Computed values

Within rev-vdW-DF2, CH2CNC adsorbed on Al-terminated RuAl(100) is found to have a minimum bond length from adsorbed-species carbon to surface aluminum of 2.06 Å, a maximum C–N bond distance in the adsorbate of 1.39 Å, a length of the C–C bond in the adsorbed state of 1.34 Å and a C–H bond length in the adsorbate of 1.09 Å.